First-principles data

low-cristobalite SiO2(101) (single-silanol coverage: 4.9 nm⁻²), band of the symmetric Ge-O stretch of OH bonded to Ge (one mode per cell) at the reacting site before the step Ge-O-H* + HfCl4 → Ge-O-HfCl3* + HCl (earlier: GeCl4 binds at O-H and loses Cl as HCl, then H2O replaces the grafted group's Cl with OH, releasing HCl (three times)), 1.6 nm² cell / DFT-PBEsol (remark: not checked against measurements; less sure, as it couples to atoms that were held) / IR band intensity per simulation cell (electric field along the surface normal): 0.1 km/mol
copper at the Σ5 (001) twist grain boundary in face-centered cubic aluminum, one solute atom per 0.80 nm² / DFT-PBEsol (remark: only its sign in r2SCAN was checked against measurements) / Rice-Wang change in work of separation per solute atom, solute at its most stable site on either fracture surface (negative if embrittling): 0.28 eV
structurally rearranged, initially clean (001) face of monoclinic ZrO2 that has adsorbed 0.9 HBr molecules per square nanometer, 1.07 nm² cell / r2SCAN+rVV10 (remark: from a provisional projection) / mean ICOHP per Br-Zr bond, added Br with 2 Zr neighbors: -2.69 eV / mean bromine–zirconium bond order (ICOBI) for added bromine bound to 2 Zr: 0.45
beta-Si3N4, B at the Si position adjacent to antisite Si on the N sublattice (B_{Si}–Si_{N}), on the N site with 3 Si neighbours at a mean 1.73 Å, net spin 0 μB at charge +2 and 1 μB at charge +1 / DFT (r2SCAN) (remark: such energies were too low in their lab check) / vertical luminescence energy for conduction-band electron capture, initial defect charge +2: 2.61 eV / vertical optical transition energy for hole ionization at q = +2: 2.38 eV
NiSi(010) (clean surface, Pnma indexing, b = shortest axis), surface Si atom (bonded to 4 Ni and Si, and to Pt of the adsorbate; 0.1 Å below the adsorbate-free surface's top heavy atom) beside reacted Pt(MeCp)Me3 (split into C2H6Pt (on Ni and Si), C6H7 (on Ni and Si) and CH3 (on Si)), coverage 0.89 per nm² / r2SCAN ΔSCF on r2SCAN+rVV10 geometries (remark: its lab check passed, but had no case like this; the thin slab distorts; the surface is metastable, as it has a lower form; other products may be lower) / Si 2p3/2 BE (vs. E_F, one-point calibration to experiment): 99.60 eV / binding energy offset of the silicon 2p3/2 photoemission peak from the substrate's own peak: 0.03 eV / initial-state term of ΔE_B(Si 2p3/2) relative to the substrate line: 0.11 eV / relaxation contribution to the Si 2p3/2 chemical shift with respect to the substrate peak: -0.08 eV
zinc-blende Si0.5Ge0.5, B at the Si position adjacent to a Si vacancy defect (B_{Si}–Vac_{Si}), an ordered alloy, net spin 2 μB at charge -1 and 1 μB at charge -2 / hybrid DFT (HSE06) (remark: the spin is unsure; the pair isn't bound at some charges) / configuration-coordinate difference ΔQ between the q = -1 and q = -2 equilibrium geometries: 3.80 amu^½ Å / maximum atomic displacement between charge states -1 and -2: 0.22 Å
gas-phase reaction SiH2ClCH3 + H2 → SiH3Cl + CH4 / PBE0-D3(BJ)//ωB97X-D3(BJ) / enthalpy of reaction at 298 K: -5.3 kJ/mol
LaCl3 (10-10), reaction La(NH2)3* → La vacancy + La(NH2)3(g) at a top La atom (originally bonded to 8 Cl), 1.96 nm² cell / RPBE//r2SCAN+rVV10 (remark: not checked against measurements; a state may be metastable) / desorption energy of the volatile etch product: 2.58 eV
reaction 1/3 [CuCl]3(g) + 1/2 chd(g) → Cu(s) + 1/2 C6H6(g) + HCl(g), chd: 1,3-cyclohexadiene / r2SCAN+rVV10//rev-vdW-DF2 (remark: this method missed its lab check, putting depositions too far uphill) / electronic reaction energy ΔE_r: -0.41 eV / Gibbs free energy of reaction at 200 °C and 1 bar partial pressure of each gas: -0.83 eV / Gibbs free energy of reaction at 300 °C and 1 bar partial pressure of each gas: -0.90 eV / Gibbs free energy of reaction at 400 °C and 1 bar partial pressure of each gas: -0.98 eV
Si dangling bond (three O back bonds) near the interface of SiO2 with the polar faces of 4H-SiC, 4.6 Å into the amorphous SiO2 from interface 1, the Si face, (0001), of 4H-SiC against SiO2, total charge 0, reaction: Si-H + H2S → Si-SH + H2 / DFT (r2SCAN) (remark: one path at one site in one model; an end point may not be fully relaxed; the path dips below its end; the products have a lower arrangement; only H's modes are counted; not checked against measurements) / ΔE_ZPE‡ (forward, H): -0.102 eV / ΔE_ZPE‡ (forward, D): -0.072 eV / zero-point vibrational energy correction to the reverse activation barrier, ordinary hydrogen (¹H): 0.020 eV / ZPE correction to the reverse activation energy (D): 0.014 eV / ZPE correction to the reaction energy (H): -0.122 eV / zero-point vibrational energy (ZPVE) correction to the energy of reaction, deuterium case: -0.086 eV
hexagonal La2O3, Zr at the La position adjacent to an interstitial H atom (Zr_{La}–H_{i}), charge +1, spin 1/2, about C1 symmetry, nucleus: Zr with 5 O at 2.05 to 2.22 Å and 1 H at 2.42 Å, part of the defect, 2.42 Å from the atom with the most spin / hybrid DFT (HSE06) (remark: this charge is never the stable one) / spin density integrated over the atom's Voronoi cell: 0.287 electrons / N_s↑ − N_s↓ in the atom's PAW sphere: 0.047 electrons / l = 1 component of the spin population in the atom's PAW sphere: 0.010 electrons / d-projected spin magnetization within the atom's PAW sphere: 0.174 electrons / f-orbital spin population in the atom's PAW sphere: 0.001 electrons
p(2×1)-O/Mo(110) (0.5 ML, threefold hollow), C atom (in C8H21N2Si; bonded to N and 3 C; one of 2 alike) of reacted SiH2(NHtBu)2 (split into C8H21N2Si (on O) and H (on Mo)), coverage 0.55 per nm² / r2SCAN ΔSCF on r2SCAN+rVV10 geometries (remark: its lab check passed, but had no case like this; other products may be lower) / C 1s BE (vs. E_F, one-point calibration to experiment): 286.33 eV
V_O–2H complex near the interface of a-La2O3 on a-SiO2, 6.0 Å into the amorphous SiO2 from interface 1 / HISS (remark: one site in one model; not checked against measurements) / passivation reaction energy referenced to H2 molecules, with the Fermi level at mid-gap of amorphous La2O3 (negative = exothermic): -1.30 eV
Ru(0001) with no preadsorbed species, band of the symmetric Ru-F stretch of F bonded to three Ru (one mode per cell) at the reacting site before the step F* + SiF3* → SiF4 (earlier: SiF4 dissociates at its bond to F), 1.0 nm² cell / r2SCAN+rVV10 (remark: such values missed their lab check in r2SCAN+rVV10) / wave number (harmonic): 382 cm⁻¹
rutile GeO2 (space group P42/mnm, #136), Mn at the Ge position (Mn_{Ge}), net spin 3 μB at charge 0 and 4 μB at charge -1 / HISS (remark: this method missed its lab check) / E(−1/0) - E_VBM: 2.65 eV / E_CBM - E(−1/0): 2.39 eV
4H-SiC, B at the C position adjacent to Be at the Si position (B_{C}–Be_{Si}), 4H polytype, charge 0, spin 1/2, on the hexagonal site of Si and the quasi-cubic site of C, about Cs symmetry / PBEsol on HSE06 geometries (remark: this charge is never the stable one; probably depends on the cell's size) / total spin population on the B atoms: 0.11 electrons / total spin population on the Be atoms: 0.01 electrons / total spin population on the C atoms: 0.75 electrons / total spin population on the Si atoms: 0.12 electrons
rutile TiO2 (space group P42/mnm, #136), Ni at the Ti position (Ni_{Ti}), charge -1, spin 1/2, about C2h symmetry, nucleus: O with 2 Ti at 1.87 to 2.02 Å and 1 Ni at 1.91 Å, 1.91 Å from the atom with the most spin, mean of 4 alike / r2SCAN on HSE06 geometries / oxygen-17 quadrupole coupling constant (QCC): -5.32 MHz / spin density integrated over the atom's Voronoi cell: -0.028 electrons
ordered Hf0.5Zr0.5O2 (space group P-1, #2), Ba at the Hf position (Ba_{Hf}), an ordered alloy / DFT (r2SCAN) (remark: this charge state isn't settled) / shortest Ba–O separation, defect charge +1: 2.35 Å / Ba dopant offset from the lattice site at q = +1: 0.61 Å
MnCl2 (10-14), reaction Mn* + 2 Cl* + 2 PF3(g) → Mn vacancy + MnCl2(PF3)2(g) at a top Mn atom (originally bonded to 5 Cl), 1.58 nm² cell / ωB97M-V//r2SCAN+rVV10 (remark: not checked against measurements) / overall reaction energy per atom removed: 2.55 eV
hafnon (HfSiO4), antisite Si on the Hf sublattice adjacent to an O vacancy defect (Si_{Hf}–Vac_{O}), charge +1, spin 1/2, about Cs symmetry, nucleus: O with 1 Si at 1.62 Å and 2 Hf at 2.12 to 2.28 Å, 1.62 Å from the atom with the most spin, mean of 2 alike / r2SCAN on HSE06 geometries (remark: this charge is never the stable one; in a test radical the isotropic part was over 25% off the all-electron value) / ¹⁷O A_iso: -36.3 MHz / anisotropic ¹⁷O hyperfine coupling constant b (A∥ = a + 2b): -9.60 MHz
O_i point defect near the interface of a-Al2O3 on a-In3GaZn2O8, 7.3 Å into the amorphous In3GaZn2O8 from interface 2, bonded to 1 In + 1 O + 1 Zn at charge +2, bonded to 2 In + 2 Zn at charge -2 / hybrid DFT (HSE06) (remark: one site in one model; a metastable level; the glass itself may hold the carrier; this method missed its lab check; includes rebonding) / configuration-coordinate difference ΔQ between the 0 and -1 charge states: 15.0 amu^½ Å
amorphous ternary oxide containing indium and zinc in a mole ratio of 5 to 1, O atom (of a hydroxyl; neighbours Zn at 2.02 Å (which has 4 O), In at 2.18 Å (6 O), In at 2.37 Å (6 O); H at 0.992 Å; 0.99 Å from the defect) at interstitial H (charge +1; as a hydroxyl; nearest metals Zn at 2.4 Å, In at 2.6 Å, In at 2.7 Å, In at 3.0 Å and In at 3.1 Å) / LAK ΔSCF on r2SCAN geometries (remark: a learned potential made the glass; without the cell's charged background, about 0.2 eV higher per unit of positive charge) / O 1s core-level binding energy shift relative to the O average in the defect-free film: 1.57 eV
TiN(100) with O on N sites, 11.2 per nm², starting from the bare surface, recoil ejection of TiO from the surface, kick along the outward normal to the group TiO as a whole with ligands that it shared with its neighbours, which has 4 Ti-O and 3 O-Ti bonds to the surface and whose Ti lies 0.88 Å below the highest atom, 0.71 nm² cell at 0 K, one trajectory after a recoil of 7.328 eV / r2SCAN molecular dynamics / angle between the flight direction and the surface normal as the Ti comes clear: 48 deg / kinetic energy of Ti parallel to the surface at the moment of escape: 0.30 eV / substrate kinetic energy as the titanium atom escapes from the surface: 1.37 eV / maximum atomic displacement in the slab as the Ti atom clears the surface: 0.42 Å
2×1-reconstructed (100) face of germanium with each row consisting of identically oriented SH–Ge–Ge–H dimers, band of the S-H stretch of weakly hydrogen-bonded SH bonded to Ge (one mode per cell) at the reacting site after the step S-H* + SiMe3(NMe2) → S-SiMe3* + HNMe2, 1.3 nm² cell / rev-vdW-DF2 (remark: the product may have lower forms) / wave number (harmonic): 2413 cm⁻¹
GaN, In at the Ga position adjacent to Li at the Ga position (In_{Ga}–Li_{Ga}), charge 0, spin 1, about C1 symmetry, nucleus: Ga with 4 N at 1.91 to 1.96 Å, 1.96 Å from the atom with the most spin / r2SCAN on HSE06 geometries / C_Q(⁶⁹Ga): 14.0 MHz / spin density integrated over the atom's Voronoi cell: -0.005 electrons
clean C54-TiSi2(001), surface Ti atom (bonded to 8 Si, and to Cl and Sn of the adsorbate; level with the adsorbate-free surface's top heavy atom; one of 2 alike) beside reacted SnCl4 (split into Cl2Sn (on Si and Ti) and 2 × Cl (on Ti)), coverage 0.64 per nm² / r2SCAN ΔSCF on r2SCAN+rVV10 geometries (remark: its lab check passed, but had no case like this; the thin slab distorts; the surface is metastable, as it has a lower form; its calibration, in a metal, may not carry over; other products may be lower) / Ti 2p3/2 BE (vs. E_F, one-point calibration to experiment): 454.16 eV
the reaction TiCpCl3* → Ti(cyclo[CCHCHCHCH])Cl3* + H* on Al-terminated γ-TiAl(110) precovered with 17.5 Al per nm², 1.37 nm² cell / rev-vdW-DF2 (remark: this method missed its lab check on clean surfaces' barriers; the barrier may be too low, as DFT didn't follow the whole path; the saddle is mainly another motion than the bond's breaking) / E_TS relative to the gas-phase reactant: -0.01 eV
Ni48Al12N40 as a non-crystalline solid, melt-quenched, begun with parallel moments / DFT-PBEsol (remark: some light atoms bonded to each other; partly a metal with trapped N2 molecules; its elements have begun to separate, so it may depend on the cell's size; not fully relaxed; a learned potential made the glass) / N(E_F): 0.55 states/(eV atom)
Al3Sc (space group Pm-3m), randomly placed W atoms on Al sites, 2.9 per 100 lattice sites, or 4% of the Al sites / DFT-PBEsol / smallest nearest-neighbour separation between tungsten atoms: 2.53 Å / minimum W–Sc nearest-neighbor distance: 2.86 Å / minimum W–Al nearest-neighbor distance: 2.75 Å / smallest nearest-neighbour separation between scandium atoms: 4.00 Å / minimum Sc–Al nearest-neighbor distance: 2.81 Å / smallest nearest-neighbour separation between aluminum atoms: 2.74 Å
cubic CoSi (space group P213, #198), freestanding (111) thin film (t = 0.76 nm), 12 atomic layers, unlike faces with the top one Co-terminated and cut 0.71 Å above the next Si layer, with 3 H atoms/nm² adsorbed in an ordered layer on the top face, 300 K, current along [10-1] / RPBE on rescaled r2SCAN geometries (remark: not checked against measurements; functionals differ widely on its moments) / Sharvin conductance per width G_Sh/W at a Fermi-level offset of -0.2 eV: 1.58 G₀/nm / Sharvin conductance per width G_Sh/W at a Fermi-level offset of -0.1 eV: 2.15 G₀/nm / Sharvin conductance per width G_Sh/W at a Fermi-level offset of +0.1 eV: 2.62 G₀/nm / Sharvin conductance per width G_Sh/W at a Fermi-level offset of +0.2 eV: 1.64 G₀/nm
V substituting for Ti in amorphous Ti47N33O20, mean over sites / RPBE on r2SCAN geometries (remark: not checked against measurements; a learned potential made the glass) / substitutional defect formation energy (bulk V and bulk Ti reservoirs): 1.12 eV
an extra Pt atom in amorphous MoN, relaxed from the largest voids, mean over sites / RPBE on r2SCAN geometries (remark: the same calculation in r2SCAN missed its lab check; a learned potential made the glass; an estimate, as the glass settled further at some sites; other atoms move most in some hops; single hops understate the barrier to diffusion) / saddle-point solution energy of the lowest-barrier hop vs. bulk Pt: 2.39 eV